| formula | system | theory | remark | result |
|---|---|---|---|---|
| clean GaP(110) | reaction As(CH3)3(g) → As(CH3)2* + CH3* (dissociative adsorption; As(CH3)2 goes to the P atom and CH3 to the Ga atom) at two bonded surface atoms (bare Ga and bare P), 1.25 nm² cell | RPBE//r²SCAN+rVV10 | r2SCAN+rVV10 missed its lab check on barriers; a higher saddle may lie on the way | E(TS) − E(adsorbed reactants) 2.33 eV; TS energy relative to isolated reactants 2.07 eV; reverse barrier 2.10 eV |
| hydroxylated bixbyite In2O3(111), OH_br density = 3.4 nm⁻² (br = bridging) | reaction O-SnBr3* + H2O → O-SnBr2(OH)* + HBr (co-reactant's ligand exchange; following O-H* + SnBr4 → O-SnBr3* + HBr; the grafted Sn is bonded to one O and one OH of the surface), cell cross-section 1.78 nm² parallel to the surface | RPBE//r²SCAN+rVV10 | r2SCAN+rVV10 missed its lab check on barriers; a higher saddle may lie on the way; a lower path may exist; the barrier may be largely the molecule's release from another site | surface reaction barrier from the adsorbed reactant, E_act 1.32 eV; ETS relative to separated reactants 0.87 eV; reverse barrier from the adsorbed products 0.13 eV; overall kinetic barrier for reaction and desorption (largest cumulative climb between any state and a later one) 1.32 eV |
| low-quartz SiO2 (0001) surface covered with geminal silanols at 9.7 OH groups per nm² | etch step (*O)SiF3 + PF3(g) → *OPF2 + SiF4(g) (PF3 breaking the last Si-O back bond; once the site has reacted with 1 HF), computational cell spanning 1.44 nm² in the surface plane | rev-vdW-DF2//r²SCAN+rVV10 | r2SCAN+rVV10 missed its lab check on barriers | E(TS) − E(adsorbed reactants) 2.33 eV; TS energy relative to isolated reactants 2.17 eV; reverse barrier from the adsorbed products 2.07 eV; overall barrier height (greatest energy of any state above any preceding one, desorption steps included) 2.33 eV |
| otherwise clean Si(001)-(2×1) with rebonded SB step edges | reaction Br* + H* → HBr(g) (recombinative desorption) at the two atoms of the upper terrace's last dimer (Si-Br and Ge-H), cell cross-section 4.73 nm² parallel to the surface | r²SCAN+rVV10 | this method missed its lab check on barriers; a structure isn't fully relaxed; no saddle was found; other bonds change too; the steps were kept buckled, though a level form with spins is lower in some methods | activation energy 2.46 eV; overall kinetic barrier for reaction and desorption (largest cumulative climb between any state and a later one) 2.46 eV |
| β-Si3N4(10-10) with 4.5 NH2 and 4.5 NH per nm² | etch step (*N)SiF3 + HF(g) + NH3(g) → *NH + NH3(g) + SiF4(g) (HF breaking the last Si-N back bond, with NH3 as the proton's relay; once the site has reacted with 2 HF; the site also has a dative bond to *NH2), 1.32 nm² cell | rev-vdW-DF2//r²SCAN+rVV10 | r2SCAN+rVV10 missed its lab check on barriers | E(TS) − E(adsorbed reactants) 0.94 eV; TS energy relative to isolated reactants -0.56 eV; reverse barrier from the adsorbed products 1.34 eV; overall barrier height (greatest energy of any state above any preceding one, desorption steps included) 1.52 eV |
| amorphous HfO2 surface with an OH density of 6.7 nm⁻² | reaction O-Hf(C5H5)(NMe2)2* + H2O → O-Hf(C5H5)(NMe2)(OH)* + HNMe2 (co-reactant's ligand exchange; following O-H* + HfCp(NMe2)3 → O-Hf(C5H5)(NMe2)2* + HNMe2; the grafted Hf is bonded to one O and one OH of the surface), cell cross-section 1.19 nm² parallel to the surface | rev-vdW-DF2//r²SCAN+rVV10 | r2SCAN+rVV10 missed its lab check on barriers; a higher saddle may lie on the way; one patch of a glass that a learned potential made; the barrier may be largely the molecule's release from another site | surface reaction barrier from the adsorbed reactant, E_act 0.67 eV; ETS relative to separated reactants -0.09 eV; reverse barrier from the adsorbed products 1.45 eV |
| bare Si(001)-(2×1) surface, biaxial strain −1.5% | reaction P (second layer) + Si (top layer) → P (top layer) + Si (second layer) (direct exchange between the top two layers; the two bonded atoms swap places directly, with no adatom or vacancy to help), cell cross-section 2.29 nm² parallel to the surface | RPBE//r²SCAN+rVV10 | not checked against measurements; a higher saddle may lie on the way; its electronic state is in doubt | energy barrier from a local minimum to a saddle point, largest along the path 1.23 eV; reverse barrier (largest rise from a minimum to a saddle) 1.86 eV |
| (110)-oriented rutile TiO2 whose chlorinated surface holds 2.6 terminal and 2.6 bridging Cl ligands per square nanometre | etch step *TiCl2 + HF(g) → *TiCl2-F + H (on 1 O), where F is shared with Ti (HF splitting its H-F bond), initial-state bond distances from one Ti at the site: 1.83, 1.84, 1.96 and 2.01 Å to O, 2.47 and 2.50 Å to Cl, surface cell of 1.15 nm² | RPBE//r²SCAN+rVV10 | not checked against measurements; a higher saddle may lie on the way; includes the strain of a crowded layer; sensitive to the slab's thickness; the saddle covers only a later part of the step | forward activation barrier starting from the adsorbed reactant 1.11 eV; transition state energy with respect to the separated reactants 0.88 eV |
| otherwise hydrogen-terminated Ge(001) 2x1 surface | reaction H2O(g) → OH* + H* (dissociative adsorption; OH goes to the Sn atom and H to the Ge atom) at the two atoms of one dimer (bare Ge and bare Sn), cell cross-section 2.56 nm² parallel to the surface | HSE06-D3(BJ)//r²SCAN+rVV10 | r2SCAN+rVV10 missed its lab check on barriers | surface reaction barrier from the adsorbed reactant, E_act 1.11 eV; ETS relative to separated reactants 0.57 eV; reverse barrier 1.46 eV |
| F-covered bixbyite Y2O3(111) with 9.3 F atoms per nm² | etch step HF(g) → F (on 1 Y) + H (on 1 O) (HF splitting its H-F bond, starting over Y and O), simulation cell with a 1.94 nm² cross-section parallel to the surface | r²SCAN+rVV10 | not checked against measurements; no saddle was found; the barrier from the intact adsorbed state is unknown; the surface has many forms, and lower ones may exist | Ea from the initial state of the path 0.00 eV |
| amorphous HfF4 (a-HfF4) | ligand transfer F* + B(CH3)3 → CH3* + BF(CH3)2, which hands CH3 to a top Hf atom (originally bonded to 6 F), simulation cell with a 1.39 nm² cross-section parallel to the surface | HSE06-D3(BJ)//r²SCAN+rVV10 | r2SCAN+rVV10 missed its lab check on barriers; a lower path may exist; one site of one small amorphous model | forward activation barrier starting from the adsorbed reactant 0.69 eV; transition state energy with respect to the separated reactants 0.24 eV; reverse barrier from the adsorbed products 0.12 eV; overall barrier height with desorption, max(Ej − Ei) for state j after state i 1.15 eV |
| diamond(001)-2x1, H-covered except at the site | reaction F* + H* → HF(g) (recombinative desorption) at the two atoms of one dimer (C-F and C-H), cell cross-section 1.01 nm² parallel to the surface | ωB97M-V//r²SCAN+rVV10 | r2SCAN+rVV10 missed its lab check on barriers | activation energy 3.70 eV; reverse barrier from the adsorbed products 0.85 eV |
| amorphous Nb2O5 | reaction Nb-O + H2S → Nb-SH + H-O of one molecule with one Nb-O bond, at one 2.01 Å bond picked as typical, with the attacked Nb bonded to 5 O, and the leaving O to 2 Nb at an angle of 141° to the bond | r²SCAN+rVV10 | barely checked against measurements; a learned potential made the glass; other bonds change too; probably about 0.2 eV too low, to judge by coupled cluster on molecules; the search is unsure in glasses with a metal; includes the molecule's move from another atom, where it may react more easily; the attacked bond doesn't fully break | activation energy relative to the molecule's lowest-energy state next to the bond 1.03 eV |
| fivefold site of GaF3(01-12) | ligand transfer F* + HCOOH → HCOO* + HF, which hands HCOO to a top Ga atom (originally bonded to 5 F), simulation cell with a 2.01 nm² cross-section parallel to the surface | r²SCAN+rVV10 | this method missed its lab check on barriers; a lower path may exist | forward activation barrier starting from the adsorbed reactant 1.28 eV; transition state energy with respect to the separated reactants -0.68 eV; reverse barrier from the adsorbed products 1.95 eV; overall barrier height with desorption, max(Ej − Ei) for state j after state i 1.48 eV |
| 2×2 adatom structure of clean Ge(111) | reaction In(CH3)3(g) → In(CH3)2* + CH3* (dissociative adsorption; In(CH3)2 goes to the Ge rest atom and CH3 to the Ge adatom) at an adatom and the nearest rest atom (bare Ge and bare Ge), cell cross-section 1.66 nm² parallel to the surface | rev-vdW-DF2//r²SCAN+rVV10 | r2SCAN+rVV10 missed its lab check on barriers | surface reaction barrier from the adsorbed reactant, E_act 0.19 eV; ETS relative to separated reactants -0.57 eV; reverse barrier 0.83 eV |
| W(110) clean surface | reaction NMe2* + H* → HNMe2 (ligand's removal by adsorbed hydrogen; following HNMe2 → NMe2* + H*), cell cross-section 1.13 nm² parallel to the surface | rev-vdW-DF2//r²SCAN+rVV10 | not checked against measurements | activation energy 1.57 eV; overall kinetic barrier for reaction and desorption (largest cumulative climb between any state and a later one) 2.15 eV |
| otherwise clean AlN(10-10) | reaction GaCl2* → GaCl* + Cl* (decomposition of an adsorbed fragment; the group's Cl moves to a surface Al atom that is three or more bonds from its site, and its Ga atom bonds to a surface N atom that is two bonds from its site) at two bonded surface atoms (Al-H and N-GaCl2), 1.23 nm² cell | rev-vdW-DF2//r²SCAN+rVV10 | r2SCAN+rVV10 missed its lab check on barriers; the surface rearranged as it relaxed | forward barrier relative to the initial state of the path 0.14 eV; reverse barrier 0.01 eV |
| β-ZrF4(100) slab | ligand transfer F* + TiBr4 → Br* + TiFBr3, which hands Br to a top Zr atom (originally bonded to 6 F), simulation cell with a 1.54 nm² cross-section parallel to the surface | ωB97M-V//r²SCAN+rVV10 | r2SCAN+rVV10 missed its lab check on barriers; a higher saddle may lie on the way; the saddle may be that of another motion | forward activation barrier starting from the adsorbed reactant 0.17 eV; transition state energy with respect to the separated reactants -0.72 eV; reverse barrier from the adsorbed products 0.11 eV |
| Cl-terminated Si(111) | reaction GeH2(g) + Cl* → GeH2Cl* (insertion in a surface bond) at a surface Si atom, calculated in a cell of 1.15 square nanometers | HSE06-D3(BJ)//r²SCAN+rVV10 with a ωB97M-V cluster correction | not checked against measurements; the saddle covers only part of the step; the saddle may be that of another motion | E(TS) − E(adsorbed reactants) 0.34 eV; TS energy relative to isolated reactants 0.05 eV; reverse barrier 1.63 eV; overall ΔE‡ (greatest rise from any state to any that follows it) 0.34 eV |
| MgSiO3 in non-crystalline form | reaction Si-O + H2 → Si-H + H-O of one molecule with one Si-O bond, mean of representative bonds, n = 3 | PBE0-D3(BJ) on r²SCAN+rVV10 geometries | barely checked against measurements; a learned potential made the glass; probably about 0.2 eV too low, to judge by coupled cluster on molecules; the search is unsure in glasses with a metal; at some sites a higher saddle may lie on the way; at some sites it includes the molecule's move from another atom, where it may react more easily | activation energy relative to the molecule's lowest-energy state next to the bond 2.05 eV |
| LaF3(0001) | ligand transfer F* + TiCl4 → Cl* + TiFCl3, which hands Cl to a top La atom (originally bonded to 9 F; already with 1 Cl in place of as many F), 1.33 nm² cell | RPBE//r²SCAN+rVV10 | r2SCAN+rVV10 missed its lab check on barriers; a lower path may exist; other bonds change too | forward activation barrier starting from the adsorbed reactant 0.58 eV; transition state energy with respect to the separated reactants 0.77 eV; reverse barrier from the adsorbed products 0.63 eV; overall barrier height with desorption, max(Ej − Ei) for state j after state i 0.77 eV |
| otherwise clean GaAs(110) surface | reaction CH3* + H* → CH4(g) (recombinative desorption) at two bonded surface atoms (Ga-CH3 and N-H), cell cross-section 1.35 nm² parallel to the surface | HSE06-D3(BJ)//r²SCAN+rVV10 | r2SCAN+rVV10 missed its lab check on barriers | activation energy 2.09 eV; reverse barrier from the adsorbed products 1.33 eV |
| amorphous HfOF2 | ligand transfer F* + AlCl(CH3)2 → Cl* + AlF(CH3)2, which hands Cl to a top Hf atom (originally bonded to 6 F), 1.39 nm² cell | rev-vdW-DF2//r²SCAN+rVV10 | r2SCAN+rVV10 missed its lab check on barriers; a lower path may exist; one site of one small amorphous model; the barrier may be largely the molecule's release from another site | forward activation barrier starting from the adsorbed reactant 0.96 eV; transition state energy with respect to the separated reactants -0.68 eV; reverse barrier from the adsorbed products 1.04 eV; overall barrier height with desorption, max(Ej − Ei) for state j after state i 1.75 eV |
| clean (10-10) face of GaN | reaction Al(CH3)3(g) → Al(CH3)2* + CH3* (dissociative adsorption; Al(CH3)2 goes to the N atom and CH3 to the Ga atom) at two top atoms that face each other across a trough (bare Ga and bare N), cell cross-section 1.32 nm² parallel to the surface | ωB97M-V//r²SCAN+rVV10 | r2SCAN+rVV10 missed its lab check on barriers | surface reaction barrier from the adsorbed reactant, E_act 0.15 eV; ETS relative to separated reactants -2.08 eV; reverse barrier 0.43 eV |
| fluorinated wurtzite ZnO(10-10) with 11.9 F/nm² | ligand transfer F* + SiH4 → H* + SiH3F, which hands H to a top Zn atom (originally bonded to 4 F and 1 O), simulation cell with a 1.34 nm² cross-section parallel to the surface | HSE06-D3(BJ)//r²SCAN+rVV10 | r2SCAN+rVV10 missed its lab check on barriers; the surface is metastable, as it has a lower form | forward activation barrier starting from the adsorbed reactant 0.65 eV; transition state energy with respect to the separated reactants 0.31 eV; reverse barrier from the adsorbed products 0.71 eV; overall barrier height with desorption, max(Ej − Ei) for state j after state i 0.65 eV |
| bare amorphous InGaZnO4 | reaction WF6 → WF5* + F* (dissociative adsorption), 1.16 nm² cell | RPBE//r²SCAN+rVV10 | r2SCAN+rVV10 missed its lab check on barriers; a lower path may exist; one patch of a glass that a learned potential made; other bonds change too | forward barrier relative to the initial state of the path 0.03 eV; TS energy relative to isolated reactants -0.98 eV; reverse barrier 0.12 eV |
| α-AlF3(01-12) at its sixfold site | ligand transfer F* + BCl3 → Cl* + BFCl2, which hands Cl to a top Al atom (originally bonded to 6 F), 1.92 nm² cell | rev-vdW-DF2//r²SCAN+rVV10 | r2SCAN+rVV10 missed its lab check on barriers; a lower path may exist | forward activation barrier starting from the adsorbed reactant 0.78 eV; transition state energy with respect to the separated reactants -0.03 eV; Ea,reverse relative to an intermediate 0.64 eV |
| bare (001) surface of β-Mo2N | etch step CH3F(g) → CH3 (on 1 Mo) + F (on 1 Mo) (CH3F breaking its C-F bond), simulation cell with a 1.44 nm² cross-section parallel to the surface | rev-vdW-DF2//r²SCAN+rVV10 | not checked against measurements; its electronic state is in doubt; r2SCAN+rVV10's magnetism here may be an artefact; the surface is metastable, as it has a lower form | forward activation barrier starting from the adsorbed reactant 0.70 eV; transition state energy with respect to the separated reactants 0.26 eV; reverse barrier 2.43 eV; Ea,overall (largest rise from any state to a later one) 0.70 eV |
| hydroxylated monoclinic ZrO2(-111), with 2.3 terminal OH, 2.3 bridging OH and 2.3 H2O per nm² | reaction O-H* + Zr(NMe2)4 → O-Zr(NMe2)3* + HNMe2 (first ligand exchange), 1.33 nm² cell | r²SCAN+rVV10 | this method missed its lab check on barriers; a barrierless path may exist; a lower path may exist; other bonds change too | surface reaction barrier from the adsorbed reactant, E_act 0.01 eV; ETS relative to separated reactants -1.65 eV; reverse barrier from the adsorbed products 0.26 eV |
| AlAs(110) (clean surface) | reaction Te(C2H5)2(g) → TeC2H5* + C2H5* (dissociative adsorption; TeC2H5 goes to the As atom and C2H5 to the Al atom) at two bonded surface atoms (bare Al and bare As), calculated in a cell of 1.36 square nanometers | RPBE//r²SCAN+rVV10 | r2SCAN+rVV10 missed its lab check on barriers | E(TS) − E(adsorbed reactants) 1.60 eV; TS energy relative to isolated reactants 1.08 eV; reverse barrier 1.62 eV |
| hydroxylated α-Al2O3(0001) with 15.3 bridging OH per nm² | reaction O-H* + Pt(MeCp)Me3 → O-Pt(MeCp)Me2* + CH4 (first ligand exchange), calculated in a cell of 1.37 square nanometers | rev-vdW-DF2//r²SCAN+rVV10 | r2SCAN+rVV10 missed its lab check on barriers | E(TS) − E(adsorbed reactants) 2.11 eV; TS energy relative to isolated reactants 1.43 eV; reverse barrier from the adsorbed products 1.85 eV; overall kinetic barrier (largest E_later − E_earlier over all pairs of states, counting desorption) 2.11 eV |
| GaAs(110) with Ga-OH and As-H surface groups, one on each top Ga and As atom | reaction O-H* + Hf(NMe2)4 → O-Hf(NMe2)3* + HNMe2 (first ligand exchange), cell cross-section 1.35 nm² parallel to the surface | ωB97M-V//r²SCAN+rVV10 | r2SCAN+rVV10 missed its lab check on barriers; a barrierless path may exist; a lower path may exist; a more strongly bound state lies off this path | surface reaction barrier from the adsorbed reactant, E_act 0.05 eV |